formula & system & functional & remark & result \\
\hline
an isolated pair of neutral Ru and In atoms & lowest electronic state found, spin-unrestricted & scalar-relativistic LDA & unlike r2SCAN's & net number of unpaired spins at a separation of 0.4 Å 1; net number of unpaired spins at a separation of 0.45 Å 3; net number of unpaired spins at a separation of 1.8 Å 1; net number of unpaired spins at a separation of 2 Å 1 \\
N-substituted 4H-SiC (P63mc, 6.25% of Si atoms replaced, dopant density 3.0×10²¹ cm⁻³) & neutral dopants periodically arranged on quasi-cubic sites (4 C neighbors, C$_s$ symmetry), undoped lattice constants from r2SCAN, SOC omitted & HSE06 on r²SCAN geometries & not checked against measurements; another form is close in energy, and other methods may prefer it & shift of the conduction band minimum on doping, referenced to the host atomic cores 0.172 eV; unfolded spectral weight of the conduction band minimum 90 %; CBM weight on N 1.6 %; CBM spin splitting (minority − majority) 0.032 eV \\
substrate-free HfO$_2$ film with a thickness of 6 cation layers, cut parallel to the (001) plane of the polar Pca21 crystal & polarization along c, 1 F⁻ adsorbed on the positive surface and 1 O replaced by F on the negative surface per 26 Å² cell & r²SCAN+rVV10 & not checked against measurements & d_1,2 (cation layers numbered from the P+ surface) 2.381 Å; d_2,3 (cation layers numbered from the P+ surface) 2.501 Å; d_3,4 (cation layers numbered from the P+ surface) 2.504 Å; d_4,5 (cation layers numbered from the P+ surface) 2.529 Å; d_5,6 (cation layers numbered from the P+ surface) 2.493 Å \\
amorphous InGaZnO4 & Zn atom (bonded to 4 O; 3.01 Å from the defect) at an O vacancy (charge +2; the missing O was bonded to 3 In; nearest metals In at 2.1 Å, In at 2.2 Å, In at 2.2 Å, Zn at 3.0 Å and In at 3.2 Å) & LAK on r²SCAN geometries & such values missed their lab check; a learned potential made the glass & ⁶⁷Zn quadrupole coupling constant (C_Q) 25.3 MHz \\
gaseous C(OH)2 & name: dihydroxocarbon & r²SCAN-D4//ωB97X-D3(BJ) & not checked against measurements & vertical IE 9.44 eV; IP_ad 8.68 eV; AEA (anion consists of loosely bound fragments) 1.80 eV; VDE of the anion (dissociated into weakly bound fragments) 1.28 eV \\
iPrOH adsorbed on β-Si3N4(0001) with 6.0 OH and 6.0 NH per nm² & intact molecule, surface coverage 0.67 nm^-2 & r²SCAN+rVV10 & not checked against measurements; the surface is metastable, as it has a lower form & E$_{slab}$+ads − E$_{slab}$ − E$_{ads}$,free -0.85 eV \\
Ru(0001) with 1.0 Cl/nm² on the terrace & etch step *RuCl + *Cl → RuCl2(g) (the Ru is an adatom, and takes Cl from the terrace), simulation cell with a 1.01 nm² cross-section parallel to the surface & transition-state theory on RPBE//r²SCAN+rVV10 & not checked against measurements; a higher saddle may lie on the way; the products lie above the transition state & log10 of the barrier-crossing rate constant in s⁻¹ at 25 °C -0.7; log10 of the barrier-crossing rate constant in s⁻¹ at 250 °C 5.0; log10 of the barrier-crossing rate constant in s⁻¹ at 600 °C 8.0 \\
amorphous In-Ga-Zn-O (In:Ga:Zn = 10:1:1) & In atom (neighbours O at 2.06, 2.06, 2.06, 2.10 and 2.40 Å; nearest metal In at 3.17 Å; 2.39 Å from the defect) at an O vacancy (charge +2; the missing O was bonded to 3 In; nearest metals In at 1.7 Å, In at 2.3 Å, In at 2.4 Å, In at 3.1 Å and In at 3.3 Å) & LAK ΔSCF on r²SCAN geometries & not checked against measurements; a learned potential made the glass; includes a lasting rearrangement of the glass; without the cell's charged background, about 0.2 eV higher per unit of positive charge & In 3d core-level shift (CLS) from the mean In binding energy in the pristine film -0.09 eV \\